DD-PBE0 on HSE06 geometries predicts that a Hf vacancy (V_Hf) in ordered Hf₀.₅Zr₀.₅O₂ (Pc) (polar orthorhombic phase, Hf and Zr in alternate (001) planes, charge -3, spin 1/2, about C1 symmetry, nucleus: Zr with 7 O at 2.00 to 2.31 Å, 2.14 Å from the atom with the most spin) (remark: this charge is never the stable one) has a ⁹¹Zr quadrupole coupling constant C_Q of 22.7 MHz and a spin density integrated over the atom's Voronoi cell of -0.010 electrons.

RPBE//rev-vdW-DF2 gives Al₃Ni₂(101̄0) surface (P3̄m1) (outer planes as cut: AlNi/AlNi/Al/AlNi at depths of 0.0/1.2/2.3/3.5 Å, axes: 4.0 × 4.0 × 4.9 Å) (remark: not checked against measurements) a work function Φ of 4.21 eV.

transition-state theory on rev-vdW-DF2//r2SCAN+rVV10 gives the reaction MoO2Br2 → MoO2Br* + Br* on Pt (111), bare (1.07 nm² slab cell, gas phase at 10 Pa) (remark: this method missed its lab check on sticking probabilities; its electronic state is in doubt; the adsorbed molecule has a nearly broken bond; the product can fall back, so it assumes a further step that takes 1 s) a log10 of the net rate per site in s⁻¹ at 150 °C, for this reaction in the absence of competing ones of 3.2, a log10 of the net rate per site in s⁻¹ at 250 °C, for this reaction in the absence of competing ones of 3.1, a log10 of the net rate per site in s⁻¹ at 350 °C, for this reaction in the absence of competing ones of 1.2 and a log10 of the net rate per site in s⁻¹ at 450 °C, for this reaction in the absence of competing ones of -0.8.

rev-vdW-DF2 gives *Ni(CH₃)Cl + *H → *NiCl + *CH₄ on the mixed Al/Ni-terminated NiAl(110) surface (remark: this method puts whole depositions too far uphill) a reaction energy with each species adsorbed separately of -0.23 eV.

ωB97M-V//ωB97X-D3(BJ) gives the gas-phase ion-pair formation e⁻ + ZrCpCl3 → ZrCl3⁺ + Cp⁻ + e⁻ (remark: not checked against measurements) a reaction threshold energy from thermochemistry at 0 K of 10.33 eV.

r2SCAN with a full core hole predicts that an O atom (neighbours Zn at 1.96 Å (which has 4 O), Ga at 1.99 Å (3 O), Zn at 2.00 Å (4 O), Zn at 2.09 Å (4 O); 3.05 Å from the defect) at an O vacancy (charge 0; the missing O was bonded to 1 In, 1 Ga and 1 Zn; nearest metals Ga at 1.5 Å, Zn at 1.7 Å, In at 2.4 Å, Zn at 3.2 Å and In at 3.7 Å) in amorphous InGaZnO_x (In/Ga/Zn molar ratio 5/1/6) (remark: such values missed their lab check; a learned potential made the glass) has an O K-edge XAS onset shift vs. the same atom in the defect-free structure of -0.42 eV and an O K-edge absorption centroid shift relative to the same atom without the defect of -0.07 eV.

transition-state theory on ωB97M-V//r2SCAN+rVV10 predicts that the reaction O-H* + Mo(NtBu)2(NMe2)2 → O-Mo(NtBu)2(NMe2)* + HNMe2 (Mo(NtBu)2(NMe2)2 = bis(tert-butylimido)bis(dimethylamido)molybdenum) on amorphous SiO₂ with 4.1×10¹⁴ OH/cm² (1.45 nm² slab cell, gas phase at 10 Pa) (remark: r2SCAN+rVV10 missed its lab check on sticking probabilities; an upper limit; no saddle was found; one patch of a glass that a learned potential made; the slab has a lower form) has a log10 of the net rate per site in s⁻¹ at 150 °C, for this reaction in the absence of competing ones of 4.2, a log10 of the net rate per site in s⁻¹ at 250 °C, for this reaction in the absence of competing ones of 4.1, a log10 of the net rate per site in s⁻¹ at 350 °C, for this reaction in the absence of competing ones of 4.1 and a log10 of the net rate per site in s⁻¹ at 450 °C, for this reaction in the absence of competing ones of 4.0.

PBE0-D3(BJ)//ωB97X-D3(BJ) predicts that gaseous GeMeF (name: fluoro(methyl)germanium) (remark: not checked against measurements) has a vertical ionisation energy (VIE) of 9.20 eV, an adiabatic ionisation energy of 8.92 eV, an EA_vert of 0.57 eV, an adiabatic electron affinity (AEA) of 0.70 eV and a vertical detachment energy (VDE) of the anion of 0.80 eV.

RPBE//rev-vdW-DF2 gives Al(CH₃)₂(a) + MoO₂F₂(a) → Al(CH₃)₂F(a) + MoO₂F(a) on a Mo(110) surface (remark: this method puts whole depositions too far uphill; a pose with a barely broken bond is lower) a reaction energy with each species adsorbed separately of -0.58 eV.

r2SCAN predicts that a N self-interstitial complexed with a N self-interstitial (Nᵢ–Nᵢ) in wurtzite aluminum nitride (charge -2, atom: N with 4 Al at 1.81 to 2.15 Å, 2.4 Å from the defect) has a ground-state q_Bader(N) of -2.35 e and a change in N Bader charge relative to the perfect crystal of 0.05 e.

r2SCAN predicts that substitutional Si on Mo sites at the (103)[010] symmetric tilt grain boundary of C11b-MoSi₂ (most stable site, 1 antisite per 0.99 nm²) has a distance from the Si antisite atom to the nearest other Si atom of 2.50 Å, a Si antisite to nearest Mo separation of 2.84 Å, a Bader charge of the Si antisite of -0.10 e and a volume of the Voronoi polyhedron around the Si antisite atom of 14.2 Å3.

rev-vdW-DF2 predicts that the GaN(101̄0)-supported Au_5 cluster (bare support) (lowest-energy geometry found, no chemical reaction with the support) (remark: the same calculation in r2SCAN+rVV10 missed its lab check; a larger cell may hold a lower, longer shape) has an island binding energy per atom with respect to well-separated adatoms (> 0 if bound) of 0.76 eV, an energy to remove one atom from the cluster as an isolated adatom of 0.82 eV, an excess energy per atom relative to the bulk metal of 0.61 eV, a per-atom atomisation energy of the adsorbed cluster into gas-phase atoms, leaving the clean slab of 2.76 eV and a dissociation energy into adsorbed 3-atom and 2-atom clusters of 0.72 eV.

r2SCAN-D4//ωB97X-D3(BJ) predicts that H⁻ formation from gaseous InH₃ by electron-induced ion-pair dissociation, leaving InH₂⁺ (remark: not checked against measurements) has a reaction threshold energy from thermochemistry at 0 K of 9.04 eV.

optB88-vdW//rev-vdW-DF2 predicts that SiBr₄* → SiBr₃* + Br* on Si-terminated HfSi(210) (b < c < a) (remark: the same calculation in rev-vdW-DF2 missed its lab check) has a reaction barrier measured from the adsorbed reactant of 0.11 eV and an E_a,app (from the gas-phase reactant) of -0.89 eV.

r2SCAN+rVV10 predicts that orthorhombic Pca2_1 HfO₂ with La and Ce on 12.5% and 6.25% of the cation sites and compensating V_O on 3.12% of the O sites (fully relaxed, single Hf₂₆La₄Ce₂O₆₂ SQS) (remark: the polar phase is strongly distorted) has a unit-cell volume per cation site of 34.95 Å3 and an avg. polar displacement of anions vs. ideal fluorite lattice sites of 0.185 Å.

transition-state theory on PBE0-D3(BJ) predicts that the gas-phase reaction ZnMe(OEt) → ZnHMe + MeCHO (remark: not checked against measurements) has a log10(k∞/s⁻¹) at 200 °C of -2.5, a log10(k∞/s⁻¹) at 300 °C of 0.3 and a log10(k∞/s⁻¹) at 400 °C of 2.3.

HSE06-D3(BJ)//r2SCAN+rVV10 predicts that PH3 adsorbed on amorphous Si₃N₄ with 4.3×10¹⁴ cm⁻² NH₂ and 4.3×10¹⁴ cm⁻² NH (1.16 nm² of surface per supercell) (remark: not checked against measurements; one patch of a glass that a learned potential made; the slab has a lower form) has an adsorption energy of the intact molecule, negative when bound of -0.43 eV.

ωB97M-V/SMD//B3LYP-D4 predicts that the first activated complex formed when an aqueous OH⁻ ion breaks the germanium–silicon bond of the SiGe model compound Ge(SiH₃)₂F-SiH₃ (3 further explicit waters, etchant at 1 mol/L, associative path; at this point: Ge-O forms and 2 H transfers) has a Wiberg bond order between the central Ge and the leaving Si of 0.97, an IAO atomic charge at the Ge centre of 0.37 e, a partial charge on the leaving silicon from intrinsic atomic orbital analysis of 0.44 e and a bond order (Wiberg) of the nascent Ge–O bond of 0.12.

transition-state theory on HSE06-D3(BJ)//r2SCAN+rVV10 predicts that the reaction C4H9O2* + H2O → C4H10O2 + OH* at a full inhibitor layer of butanal (bound by butanal + H* → C4H9O*; 3.0 per nm²) on hydroxylated monoclinic ZrO₂(1̄11) with 4.5 bridging OH nm⁻² (1.33 nm² slab cell, gas phase at 10 Pa) (remark: r2SCAN+rVV10 missed its lab check on layers' densities and losses; a higher saddle may lie on the way) has a log10 of the net rate per site in s⁻¹ at 150 °C, for this reaction in the absence of competing ones of -10.9, a log10 of the net rate per site in s⁻¹ at 250 °C, for this reaction in the absence of competing ones of -6.5, a log10 of the net rate per site in s⁻¹ at 350 °C, for this reaction in the absence of competing ones of -4.4 and a log10 of the net rate per site in s⁻¹ at 450 °C, for this reaction in the absence of competing ones of -2.8.

HISS + transition-state theory with a kT/h prefactor predicts that near-interface oxygen vacancy in a-Al₂O₃/a-InGaZnO₄ (2.4 Å into the amorphous InGaZnO4 from interface 1, total charge 0, reaction: the O vacancy + H2 → 2 H on its cations) (remark: one path at one site in one model; not checked against measurements) has a log10 of the backward rate constant in s⁻¹, including ZPE correction, at 125 °C of -8.8 and a log10 of the backward rate constant in s⁻¹, including ZPE correction, at 400 °C of 0.3.

RPBE//rev-vdW-DF2 predicts that the reaction CH2CHC* → CHCHC* + H* on Si-terminated ZrSi2(021) (axes c < a < b) has a reaction barrier measured from the adsorbed reactant of 1.07 eV.

r2SCAN predicts that an O vacancy near the interface of amorphous HfO2 on amorphous In3GaZn2O8 (6.4 Å into the amorphous In3GaZn2O8 from interface 1) (remark: one site in one model; one charge is only metastable; a lower structure may be missing; the same calculation in HSE06 missed its lab check) has a defect level (+2/+1) above E_V of a-In₃GaZn₂O₈ of 2.63 eV.

r2SCAN gives niobium metal (Nb) (Im3̄m) (under (123)[1̄1̄1] shear, all other stress components relaxed) (remark: the structure may change to another form before the highest stress) a lowest vibrational frequency of a small supercell strained 21% in shear (rigid translations removed, imaginary shown as negative) of 1.15 THz.

LDA gives perovskite SrTiO3 with 1 Ga for Ti and 1 interstitial H in 4 formula units (lowest arrangement found, stress-free, space group Pm, pseudocubic axes a ≤ b ≤ c) (remark: the same calculation in r2SCAN+rVV10 missed its lab check; the cell is polar, so this may be a frozen ferroelectric's response; omits the quantum motion that keeps real SrTiO3 non-polar) an a-axis soft-mode frequency of 141 cm^-1, a soft phonon frequency for polarization along b of 95 cm^-1, an ω_soft (E ∥ c) of 95 cm^-1, a soft-mode fraction of the ionic dielectric tensor component ε_ion,aa of 0.29, a soft-mode fraction of the ionic dielectric tensor component ε_ion,bb of 0.13 and a soft-mode fraction of the ionic dielectric constant along c of 0.46.

HSE06 on r2SCAN geometries gives an O atom (bonded to 3 In and 1 Ga; 2.61 Å from the defect) at an O vacancy holding one H (charge +1; as H on metal; the missing O was bonded to 2 In, 1 Ga and 1 Zn; nearest metals In at 2.1 Å, Zn at 2.2 Å, In at 2.2 Å, Ga at 2.5 Å and Zn at 3.0 Å) in amorphous InGaZnO_x (In/Ga/Zn molar ratio 2/1/1) (remark: such values missed their lab check; a learned potential made the glass; the sign means little, as η is near 1) a ¹⁷O quadrupole coupling C_Q (eQV_zz/h) of -1.12 MHz.

optB88-vdW//r2SCAN+rVV10 predicts that the reaction Ru(tmm)(CO)3 → C7H5O3Ru* + H* (by C-H scission; Ru(tmm)(CO)3 = tricarbonyl(trimethylenemethane)ruthenium) at a full inhibitor layer of CF3COOH (bound by CF3COOH → C2O2F3* + ½ H2; 6.3 per nm²), less one molecule per cell, on Ru (0001), bare (1.57 nm² of surface per supercell) (remark: not checked against measurements; the inhibitors move aside, over an unknown barrier) has a ΔE_rxn (separated reactants → adsorbed products) of 0.57 eV.

r2SCAN+rVV10 predicts that monolayer BN on a polar monolayer of α-In2Se3-type Al2Se3 (√7×√7 on √3×√3 cells, rotated by 11°, the polar layer strained to fit, the polar layer's dipole away from BN, which lies on its sixfold side) (remark: not checked against measurements) has a layer-layer binding energy of 14.36 meV/Å², a vertical distance between the nearest atomic planes of adjacent layers of 3.490 Å, an out-of-plane electrostatic potential difference Δφ, vacuum above minus below of -1.769 V and a number of electrons transferred per unit area from the polar layer to BN of -4.98 ×10¹² cm⁻².

DD-r2SCAN predicts that a substitutional Te atom complexed with a substitutional B atom (Te_Si–B_Si) in diamond cubic silicon (most stable geometry for each charge state) has a relaxation volume at charge +1, Fermi level at the top of the valence band of -3.4 Å3, a relaxation volume (charge state +1, electron reservoir at the CBM) of -6.1 Å3, a sensitivity of the defect formation energy to biaxial tensile strain in the (001) plane, charge state +1, electron chemical potential at the VBM of 27 meV/%, a strain sensitivity of the defect formation energy under [110] uniaxial tensile stress, signed minimum over orientations (q = +1, Fermi level at VBM) of 5 meV/% and an upper limit over orientations of the formation energy vs. tensile strain slope, uniaxial stress along [110], charge +1, Fermi energy at the valence band edge of 20 meV/%.

PBEsol predicts that polar orthorhombic (Pca21) ZrO2 with Gd on 6.25% of the cation sites and compensating vacancies on 1.56% of the O sites ((001) film at +1% biaxial strain, one quasi-random Zr30Gd2O63 cell, single domain, axis 1 the long one and 3 along the polarization as counted from fluorite) (remark: not checked against measurements) has a piezoelectric stress coefficient e33 of -1.49 C/m², a piezoelectric stress coefficient e31 of -1.41 C/m², a piezoelectric stress coefficient e32 of -1.58 C/m², a piezoelectric stress coefficient e15 of -0.19 C/m² and a piezoelectric stress coefficient e24 of 0.79 C/m².

LDA predicts that anatase TiO2 with 1 Ba for Ti and 1 O vacancy in 12 formula units (lowest arrangement found, stress-free, space group P1, the ideal anatase cell's axes a ≤ b) (remark: the same calculation in PBEsol on the r2SCAN+rVV10 structure missed its lab check; the anatase cell is partly reconstructed) has an optical dielectric constant along the a axis of 6.11, a high-frequency dielectric constant along b of 6.31 and a high-frequency dielectric constant along c of 5.72.

ωB97M-V//r2SCAN+rVV10 gives the reaction [C5H7O2]* + HfCp2Me2 → Me* + [C5H7O2]Hf(C5H5)2Me* (HfCp2Me2 = bis(cyclopentadienyl)dimethylhafnium) at a full inhibitor layer of acetylacetone (enol) (bound by Hacac + OH* → C5H7O2* + H2O; 3.3 per nm²), less one molecule per cell, on amorphous HfO₂ with 6.7×10¹⁴ OH/cm² (1.19 nm² of surface per supercell) (remark: not checked against measurements; a product has no bond to the surface, and might desorb; one patch of a glass that a learned potential made) a ΔE_rxn (separated reactants → adsorbed products) of -0.04 eV.

r2SCAN+rVV10//rev-vdW-DF2 predicts that WCl₆(a) + SiH₃(a) → WCl₅(a) + SiH₃Cl(a) on a W(110) surface (remark: the same calculation in rev-vdW-DF2 missed its lab check; close to its periodic image, so may depend on the cell's size; only an estimate, as no saddle converged; further bonds break past the saddle) has an activation energy relative to the separately adsorbed reactants of 0.33 eV.